DFT results

crystal; case; functional; remark; result
methylated a-SiO2 (SiOCH model) with 2.8 Si-CH3 and 1.4 OH per nm²; "reaction Ru(dmbd)(CO)3 → Ru(dmbd)(CO)2* + CO (Ru(dmbd)(CO)3 = tricarbonyl(2,3-dimethylbutadiene)ruthenium) at a full inhibitor layer of bis(dimethylamino)dimethylsilane (bound by SiMe2(NMe2)2 + H* → SiC4H12N* + C2H7N; 0.7 per nm²), 10 Pa gas pressure, 1.45 nm² cell"; transition-state theory on optB88-vdW//r2SCAN+rVV10; "not checked against measurements; a spectator ligand has slipped on or left its metal; from a constrained structure, not a true saddle; one patch of a glass that a learned potential made; the constraint may raise the top; the slab may have a lower form; the true top may be higher; with estimated vibrations"; "log10 of net reaction events per site per second at 150 °C, disregarding competing reactions -26.5; log10 of net reaction events per site per second at 250 °C, disregarding competing reactions -21.8; log10 of net reaction events per site per second at 350 °C, disregarding competing reactions -18.5"
amorphous Al2O3 film surface with an areal OH density of 7.2/nm²; "reaction C5HF6O2* + H2 → Hhfac + H* at a full inhibitor layer of hexafluoroacetylacetone (enol) (bound by Hhfac + OH* → C5HO2F6* + H2O; 2.7 per nm²), 10 Pa gas pressure, 1.11 nm² cell"; transition-state theory on ωB97M-V//r2SCAN+rVV10; "r2SCAN+rVV10 missed its lab check on layers' densities and losses; one patch of a glass that a learned potential made; the loss may only thin the layer; the slab has a lower form"; "log10 of net reaction events per site per second at 150 °C, disregarding competing reactions -20.3; log10 of net reaction events per site per second at 250 °C, disregarding competing reactions -15.8; log10 of net reaction events per site per second at 350 °C, disregarding competing reactions -12.8; log10 of net reaction events per site per second at 450 °C, disregarding competing reactions -10.7"
amorphous HfO2 film surface with an areal OH density of 6.7/nm²; "reaction Hf(NMe2)4 → HfC8H24N4(H)* (in which the surface's O-H bond parts, with what it took from the surface in brackets; Hf(NMe2)4 = tetrakis(dimethylamido)hafnium) at a full inhibitor layer of iodoethane (bound by EtI → C2H5* + I*; 1.7 per nm²), 10 Pa gas pressure, 1.19 nm² cell"; transition-state theory on r2SCAN+rVV10; "not checked against measurements; crowded by its periodic images; from a constrained structure, not a true saddle; one patch of a glass that a learned potential made; other bonds change too; the product can fall back, so it assumes a further step that takes 1 s; with estimated vibrations"; "log10 of net reaction events per site per second at 150 °C, disregarding competing reactions 2.2; log10 of net reaction events per site per second at 250 °C, disregarding competing reactions -2.2; log10 of net reaction events per site per second at 350 °C, disregarding competing reactions -5.2"
amorphous Si3N4 with 4.3 NH2 and 4.3 NH per nm²; "reaction [C5HF6O2]* + Ru(EtCp)2 → EtCp* + [C5HF6O2]Ru(EtCp) (Ru(EtCp)2 = bis(ethylcyclopentadienyl)ruthenium) at a full inhibitor layer of hexafluoroacetylacetone (enol) (bound by Hhfac + NH2* → C5HO2F6* + NH3; 1.7 per nm²), 1.16 nm² cell, gas at 10 Pa"; transition-state theory on rev-vdW-DF2//r2SCAN+rVV10; "not checked against measurements; from a constrained structure, not a true saddle; its edge-sharing tetrahedra may be unusually reactive; one patch of a glass that a learned potential made; the final products' energy is unknown; the slab has a lower form; with estimated vibrations"; "log10 of net reaction events per site per second at 150 °C, disregarding competing reactions -55.5; log10 of net reaction events per site per second at 250 °C, disregarding competing reactions -45.2; log10 of net reaction events per site per second at 350 °C, disregarding competing reactions -38.1"
bare ruthenium(0001); "reaction CoCp(CO)2 → Co(C5H5)(CO)* + CO* (CoCp(CO)2 = dicarbonyl(cyclopentadienyl)cobalt) at a full inhibitor layer of butanethiol (bound by BuSH → C4H9S* + ½ H2; 5.7 per nm²), less one molecule per cell,, 10 Pa gas pressure, 1.57 nm² cell"; transition-state theory on rev-vdW-DF2//r2SCAN+rVV10; "not checked against measurements; from a constrained structure, not a true saddle; its electronic state is in doubt; the inhibitors move aside, over an unknown barrier; the top may be a constrained point on the way into the layer; with estimated vibrations"; "log10 of net reaction events per site per second at 150 °C, disregarding competing reactions -13.8; log10 of net reaction events per site per second at 250 °C, disregarding competing reactions -11.4; log10 of net reaction events per site per second at 350 °C, disregarding competing reactions -9.7"
bare tungsten(110); "reaction HfCp(NMe2)3 → Hf(C5H5)(NMe2)2* + NMe2* (HfCp(NMe2)3 = (cyclopentadienyl)tris(dimethylamido)hafnium) at a full inhibitor layer of octylphosphonic acid (bound by OctPO3H2 → PC8H18O3* + ½ H2; 5.4 per nm²), 10 Pa gas pressure, 1.48 nm² cell"; transition-state theory on r2SCAN+rVV10; "not checked against measurements; a structure isn't fully relaxed; a surface atom is drawn up, over an unknown barrier; from a constrained structure, not a true saddle; its electronic state is in doubt; the final products' energy is unknown; with estimated vibrations"; "log10 of net reaction events per site per second at 150 °C, disregarding competing reactions -165.8; log10 of net reaction events per site per second at 250 °C, disregarding competing reactions -135.5; log10 of net reaction events per site per second at 350 °C, disregarding competing reactions -114.8"
O-terminated TiN(111) with 1 ML O on the sites of the next N layer and H on 1/3 of the O atoms; reaction OH* + H2 → H* + H2O, 10 Pa gas pressure, 0.93 nm² cell; transition-state theory on optB88-vdW//r2SCAN+rVV10; r2SCAN+rVV10 missed its lab check on barriers; "log10 of net reaction events per site per second at 150 °C, disregarding competing reactions -29.2; log10 of net reaction events per site per second at 250 °C, disregarding competing reactions -23.1; log10 of net reaction events per site per second at 350 °C, disregarding competing reactions -18.9; log10 of net reaction events per site per second at 450 °C, disregarding competing reactions -15.9"